Simulation summary

amorphous In-Ga-Zn oxide (In:Ga:Zn = 2:3:1), Ga atom (bonded to 4 O; 3.37 Å from the defect) at an O vacancy holding one H (charge -1; as H on metal; the missing O was bonded to 1 In, 2 Ga and 1 Zn; nearest metals Zn at 1.5 Å, Ga at 1.8 Å, Ga at 2.1 Å, Zn at 2.6 Å and In at 3.6 Å); LAK on r2SCAN geometries (remark: such values missed their lab check; a learned potential made the glass; metals trap two of the electrons, and in HSE06 such forms are almost never as stable as charge +1); quadrupole coupling C_Q of ⁷¹Ga: -14.4 MHz
Ti(CH3CH(CH3)O)4 adsorbed on the Al-terminated Al3Ti(110) surface; optB88-vdW//rev-vdW-DF2 (remark: the same calculation in rev-vdW-DF2 missed its lab check); adsorption energy (negative if bound): -3.47 eV; formation energy (against Ti(s), CH4(g), H2O(g) and H2(g)): 0.33 eV
substitutional Zn at the Ni site 5.0 Å below the Ni/Si-terminated NiSi(010) surface, axes chosen so that b < a < c; rev-vdW-DF2; height of Zn above the clean surface's top atoms: -4.93 Å; displacement of Zn from the lattice site: 0.09 Å; distance from Zn to the nearest Si: 2.40 Å; distance from Zn to the nearest Ni: 2.61 Å; Bader charge of Zn: 0.07 e; largest displacement of a host atom: 0.18 Å
monoclinic Ga2O3, H(i)-O(i), charge -1, atom: O with 1 H at 0.99 Å, 3 Ga at 1.90 to 2.14 Å and 4 O at 2.29 to 2.39 Å, part of the defect; PBEsol ΔSCF on r2SCAN geometries (remark: such values missed their lab check); core-level O 1s binding-energy shift (relative to the mean over O's sites in the perfect crystal): -0.83 eV